Computed values

At the r²SCAN+rVV10 level, a restructured amorphous Si3N4 surface with F and NH, at a HF coverage of 6.9 nm⁻² (1.16 nm² surface cell) (remark: a rebuilt layer, which a real surface needn't reach; one patch of a glass that a learned potential made) shows a mean Bader charge (added F bonded to 1 Si) of -0.87 e and a mean F-Si bond length (added F bonded to 1 Si) of 1.587 Å.
At the r²SCAN+rVV10 level, HF-loaded (2.0 per nm²) GaN(10-10) with one OH bound to each top Ga and one H bound to each top N (0.99 nm² surface cell) (remark: a rebuilt layer, which a real surface needn't reach) shows a mean Bader charge (added F bonded to 1 Ga) of -0.80 e and a mean F-Ga bond length (added F bonded to 1 Ga) of 1.858 Å.
At the r²SCAN+rVV10 level, hydroxylated rutile SnO2(110) with 4.7 terminal and 4.7 bridging OH per nm², after replacement of 9.3 OH per nm² by Br (1.29 nm² surface cell) (remark: sensitive to the slab's thickness) shows a mean Bader charge (added Br bonded to 1 Sn) of -0.47 e and a mean Br-Sn bond length (added Br bonded to 1 Sn) of 2.525 Å.
At the r²SCAN+rVV10 level, a rearranged form of fluorinated hexagonal La2O3(0001), with F, after replacing 2.5 O per nm² by 2 F each (1.20 nm² surface cell) (remark: a rebuilt layer, which a real surface needn't reach) shows a mean Bader charge (added F bonded to 3 La, with at least one of those over 0.6 Å above it) of -0.81 e and a mean F-La bond length (added F bonded to 3 La, with at least one of those over 0.6 Å above it) of 2.502 Å.